DFT-r2SCAN gives an O atom (bonded to 1 Ga and 2 Zn; to 1 Ga and 3 Zn without the defect; 3.63 Å from the defect) at interstitial H (charge -1; as a hydroxyl; nearest metals In at 2.5 Å, Ga at 2.6 Å, Ga at 2.7 Å, In at 2.8 Å and Ga at 2.9 Å) in am-InGaZnO4 (remark: not checked against measurements; a learned potential made the glass; metals trap two of the electrons, and in HSE06 such forms are almost never as stable as charge +1; without the cell's charged background, about 0.2 eV higher per unit of positive charge; with the core hole its sign may differ) an initial-state O 1s binding-energy shift (relative to its element's mean in the defect-free film) of -0.38 eV and an initial-state O 1s binding-energy shift (relative to the same atom without the defect) of -0.83 eV.